First-principles data

* interstitial N atom in the subsurface layers of the Ni/Si-terminated NiSi(010) slab, b < a < c setting, least strongly bound N of an adlayer of 10.4 nm⁻² (6/cell), others kept on the surface, lowest-energy site at 2.15 to 4.3 Å depth: BEEF-vdW on rescaled rev-vdW-DF2 geometries (remark: the same calculation in rev-vdW-DF2 missed its lab check on pure metals) relative energy (on-surface nitrogen taken as zero) 1.62 eV
* subsurface interstitial N under the Al/Rh-terminated RhAl(110) surface, the most weakly bound atom of an adsorbed layer of 5.3 N atoms/nm² (4 per cell), with the others left on the surface, most stable site 2.15 to 4.3 Å deep: r2SCAN+rVV10 on rescaled rev-vdW-DF2 geometries (remark: the same calculation in rev-vdW-DF2 missed its lab check on pure metals; reference state: metastable, as a structure with two adatoms bonded lies lower) relative energy (on-surface nitrogen taken as zero) 2.12 eV
* interstitial N in the Cu(100) subsurface, weakest-bound N at 5.1 atoms/nm² (3/cell), most stable subsurface site at depth ≤ 2.15 Å, others still adsorbed: RPBE on rescaled rev-vdW-DF2 geometries (remark: the same calculation in rev-vdW-DF2 missed its lab check on pure metals; reference state: metastable, as a structure with two adatoms bonded lies lower) relative energy (on-surface nitrogen taken as zero) 1.00 eV
* subsurface interstitial N under the Si/Ti-terminated C54-TiSi2(131) surface, axes a < b < c, the most weakly bound atom of an adsorbed layer of 9.5 N atoms/nm² (7 per cell), with the others left on the surface, most stable site 2.15 to 4.3 Å deep: RPBE on rescaled rev-vdW-DF2 geometries (remark: the same calculation in rev-vdW-DF2 missed its lab check on pure metals; the layer reconstructs the surface, and other reconstructions may be lower) relative energy (on-surface nitrogen taken as zero) 1.69 eV